Calculated properties

bare Pt(111), one impact of a neutral 6.8 eV Xe atom, incident at 30° from the normal, on a line that passes 1.24 Å from Pt at the top and 1.32 Å from Pt at the top, slab at 0 K, depths below the host's highest atom, negative above it | r²SCAN molecular dynamics (remark: one trajectory, not a mean) | projectile depth position (t = 1.3 fs): -4.32 angstrom | projectile depth position (t = 24 fs): -3.69 angstrom | projectile depth position (t = 44.4 fs): -3.13 angstrom | projectile depth position (t = 64.9 fs): -2.57 angstrom | projectile depth position (t = 87.6 fs): -2.05 angstrom | projectile depth position (t = 93 fs): -1.99 angstrom
clean W(110), one impact of a neutral 35 eV Ar atom, normal incidence, impact parameters 0.87 Å to top-layer W and 0.84 Å to W at depth 2.1 Å, slab at 0 K, depth measured from the topmost host atom, positive inward | r²SCAN molecular dynamics (remark: one trajectory, not a mean) | projectile depth position (t = 1 fs): -4.17 angstrom | projectile depth position (t = 6 fs): -3.52 angstrom | projectile depth position (t = 11 fs): -2.87 angstrom | projectile depth position (t = 16 fs): -2.22 angstrom | projectile depth position (t = 21.3 fs): -1.58 angstrom | projectile depth position (t = 26.4 fs): -1.12 angstrom